First-principles data

Calculations on GeRh₂Sn₆ (P-3m1, #164) with r2SCAN yield a formation energy of -0.21 eV per atom.

Calculations on a (01-15)-oriented C₃Ti₂W₂ surface (R-3m, #166) with r2SCAN yield an electron work function of 3.96 eV.

Calculations on BiF₂MoNNi₂O₄ (Cm, #8) with r²SCAN+rVV10 yield a magnetic moment of 0.00 μ_B/atom.

With r2SCAN, we obtain for a (110)-oriented antifluorite GeMg₂ surface a surface energy per unit area of 0.84 J/m2.

With r2SCAN, we obtain for NiPd₇ (Fm-3m, #225) a mass density of 11.48 g/cm3, an energy relative to competing phases of 29 meV/atom and an electronic density of states at the Fermi level N(E_F) of 1.36 per eV per atom.

Calculations on O₄PdSc₂ (Pbcn, #60) with r2SCAN yield a magnetic moment of 0.00 μ_B/atom.

Calculations on NbSn₃Te₅ (P1, #1) with r²SCAN+rVV10 yield a volume per atom of 31.1 Å3/atom.

With r2SCAN, we obtain for AgMoO₅Sc (Pnma, #62) a mass density of 4.99 g/cm3, an energy relative to competing phases of 75 meV/atom and a cohesive energy of the solid of 5.60 eV per atom.

Calculations on I₂O₃Si₂ (C2, #5) with HSE06 yield a calculated minimum direct energy gap of 5.33 eV.

With r²SCAN+rVV10, we obtain for Bi₂GaSnTe₆ (P-1, #2) a magnetic moment of 0.00 μ_B/atom.

With r²SCAN+rVV10, we obtain for HoCCl6 (P-31m) a volume per atom of 28.4 Å3/atom.

Calculations on Cu3FeRh4O9 (C2/m) with r²SCAN+U yield a volume per atom of 11.5 Å3/atom.

With r2SCAN, we obtain for O₃₂PPt₈ReS₆ (P-4, #81) a volume per atom of 13.9 Å3/atom.

Calculations on GaMoSc₂ (Fm-3m, #225) with r2SCAN yield a formation energy of -0.18 eV per atom.

With r²SCAN+rVV10, we obtain for Sb₃Sc₂Si₅ (P-1, #2) a formation energy of -0.35 eV per atom.

Calculations on OPtSn (R32, #155) with r²SCAN+rVV10 yield a formation energy of -0.81 eV per atom.

Calculations on BiCu₅Y₂ (P-6m2, #187) with r2SCAN yield a magnetic moment of 0.00 μ_B/atom.

Calculations on the (0001) surface of Na6Cd2O2(O2)3 (P-6m2) with r²SCAN+rVV10 yield an ionisation energy of 1.27 eV.

With r²SCAN+U, we obtain for MnO₆SrW (Pmmm, #47) a formation energy of -2.33 eV per atom.

Calculations on In₄O₅W (P2₁/c, #14) with r2SCAN (remark: the magnetic order is undecided) yield a maximum local moment m_max of 0.20 μ_B, a μ_0M_s of 0.02 T, a magnitude of the spin polarisation of the Fermi-level density of states of 29 % and a ferromagnetic stabilization energy relative to the lowest competing magnetic order of 0.0 meV per magnetic atom.

Calculations on AsPdV (P-62m, #189) with r2SCAN yield a magnetic moment of 0.00 μ_B/atom.

Calculations on GeNbO (P-421m) with PET-OMat, harmonic, on a structure that the potential relaxed and DFT didn't yield a MLIP-predicted lowest ω_opt(Γ) (< 0 if imaginary) of -81 cm⁻¹, a highest zone-centre mode wavenumber from an ML force field neglecting LO/TO splitting of 774 cm⁻¹, a lowest phonon frequency at cell-doubling wavevectors from a machine-learning potential (negative if imaginary) of -81 cm⁻¹, a frequency of the most unstable phonon mode with a machine-learned interatomic potential (negative, or 0 if all modes are stable) of -81 cm⁻¹ and a phonon ω_max (MLIP) of 774 cm⁻¹.

With r2SCAN, we obtain for Fe₁₅Pd (Pm-3m, #221) an incompressibility of 180 GPa.

With r2SCAN, we obtain for NbO₄Si (P1, #1) (spin polarization neglected) a volume per atom of 12.9 Å3/atom.

Calculations on Al₄Co₈FeZr₃ (Pm-3m, #221) with r2SCAN yield a calculated E_gap of 0.00 eV.

Calculations on Er₈Mn₇O₂₄ (P-1, #2) with r²SCAN+U yield a volume per atom of 11.0 Å3/atom.

Calculations on a (0001)-oriented FeMn₂O₆Os surface (R3, #146) with r²SCAN+U (remark: may be polar) yield a surface energy per unit area of 1.01 J/m2.

Calculations on Ba₂CuInS₄ (P2₁/c, #14) with r2SCAN yield a magnetic moment of 0.00 μ_B/atom.

Calculations on Ga₃La₂Mn₃Ni₄ (P6/mmm, #191) with r2SCAN yield a mass density of 7.37 g/cm3, an energy relative to competing phases of 136 meV/atom, a cohesive energy of the solid of 4.09 eV per atom and an electronic density of states at the Fermi level N(E_F) of 0.59 per eV per atom.

With r2SCAN, we obtain for Al₂CuGaO₅ (P3m1, #156) a mass density of 4.99 g/cm3, an energy relative to competing phases of 63 meV/atom and a cohesive energy of the solid of 5.58 eV per atom.

With r2SCAN, we obtain for GeS₂ (C2/c, #15) an ion-clamped dielectric constant (r²SCAN) of 6.39.

Calculations on CoFePd₂V₃Zn (P4mm, #99) with r2SCAN yield a G of 77 GPa and a Young's modulus (Y) of 200 GPa.